1. NbHf$_{3}$C$_{2}$N$_{2}$ in Cmmm: r2SCAN density 11.99 g/cm³, mean distance to the nearest neighbour 2.258 Å, lattice constant a 6.454 Å, lattice constant b 9.060 Å, lattice constant c 3.222 Å, mean distance from the Nb site to its 6 nearest neighbours 2.282 Å
2. MgCdZn2 in I-4m2: PBEsol density 6.389 g/cm³, mean distance to the nearest neighbour 2.907 Å, lattice constant a 4.112 Å, lattice constant c 8.223 Å, mean distance from the Cd site to its 12 nearest neighbours 2.908 Å